formula & symmetry & system & theory & result & expt. \\
\hline
CaUZr22O24N16 & Pm & - & r²SCANh & ρ_calc 5.21 g cm⁻³ & - \\
TiO2-OI & Pbca & - & r2SCAN & ρ_calc 4.61 g cm⁻³; ΔE vs. competing phases 56 meV/atom; atomisation energy per atom 6.73 eV per atom & density = 4.133 g/cm³ (brookite, 298 K, calculated from X-ray cell); TiO2 (tetragonal): cohesive energy = 1905 kJ/mol (atomization energy at 0 K) \\
WRe2N & P-6m2 & - & r2SCAN & ρ_calc 18.84 g cm⁻³; ΔE vs. competing phases 266 meV/atom; atomisation energy per atom 6.94 eV per atom; D(E_F) 0.55 per eV per atom & - \\
rubidium tantalate & P63/mmc & - & r2SCAN & ρ_calc 7.04 g cm⁻³; ΔE vs. competing phases 74 meV/atom; atomisation energy per atom 6.20 eV per atom & - \\
Ac2Pd2O7 & Fd-3m & - & r2SCAN & ρ_calc 8.38 g cm⁻³; ΔE vs. competing phases 82 meV/atom; atomisation energy per atom 5.11 eV per atom & - \\
CsNdS2 & P63/mmc & - & r2SCAN & ρ_calc 4.51 g cm⁻³ & - \\
HfV2N3 & Immm & ISPIN = 1 & r2SCAN & ρ_calc 9.10 g cm⁻³; atomisation energy per atom 6.37 eV per atom; D(E_F) 0.58 per eV per atom & - \\
Be2SnSiAs4 & C2 & - & r²SCAN+rVV10 & ρ_calc 4.74 g cm⁻³; ΔE vs. competing phases 8 meV/atom; atomisation energy per atom 3.81 eV per atom & - \\